| Crystal | Symmetry | System | Theory | Result |
|---|---|---|---|---|
| Cs4Sr2Cl4IBr3 | Amm2 | - | r2SCAN | lowest photon energy hν with α ≥ 10 μm⁻¹ 5.850 eV; n(193 nm) 2.166 |
| MnAu₃Ga intermetallic | No. 11 | spin-polarized, FM | HSE06 | cell volume per atom 17 A^3/atom |
| Ti₂Co intermetallic | No. 139 | uniaxial strain ∥ [110]: +2.4% | r2SCAN | net magnetization 0.2 μB/atom |
| manganese zinc tungsten oxide MnZn₂WO₆ | No. 1 | 120° spin spiral | PBEsol+U | net magnetization 0.0 μB/atom |
| Mg₂Zn₂TeS₃ | No. 8 | - | HSE06 | electron band mass 0.20 m_e |
| ThCr2Si2-type BaRh₂As₂ | - | uniaxial strain ∥ [001]: -1% | r2SCAN | avg. transverse strain εT 0.296 % |
| SrTiH4 | R-3m | at 8 GPa | WC | cell volume per atom 9 A^3/atom |
| C₄H₃N₃ | No. 7 | at 6 GPa | HSE06+D3(BJ) | calculated energy band gap 5.2 eV |